First-principles data

monoclinic VTi<sub>2</sub>SiP<sub>5</sub> in C2/m, monoclinic; r²SCAN+rVV10; volume per atom 14.9 Å3/atom
monoclinic TeSeO in P2<sub>1</sub>/c, monoclinic; r²SCAN+rVV10; volume per atom 21.8 Å3/atom